r2SCAN gives Y$_2$VB$_6$ (space group P6/mmm, No. 191) a d(log moment)/d(log volume) of 3.04 and a B of 179 GPa. r2SCAN predicts that La$_2$In$_2$Ge (space group Cmcm, No. 63) has a d(log moment)/d(log volume) of -1.33 and a B of 61.0 GPa. r2SCAN predicts that Ag4HfF10 (space group I4/m) has a d(log moment)/d(log volume) of 0.11 and a B of 88.4 GPa. r2SCAN gives Ni$_3$Pt$_4$Al (space group I4/mmm, No. 139) a d(log moment)/d(log volume) of 1.08 and a B of 228 GPa. r2SCAN gives A15 Ti$_3$Ir (space group Pm-3n, No. 223) a d(log moment)/d(log volume) of 2.08 and a B of 176 GPa. r2SCAN gives BaCa$_{14}$Mg (space group Amm2, No. 38) a d(log moment)/d(log volume) of 0.09 and a B of 17.0 GPa. r2SCAN gives Co$_6$NiAs$_4$ (space group P-6m2, No. 187) a d(log moment)/d(log volume) of 5.40 and a B of 161 GPa. r2SCAN predicts that IrMoO$_6$ (space group P2$_1$/c, No. 14) has a d(log moment)/d(log volume) of -1.55 and a B of 37.2 GPa.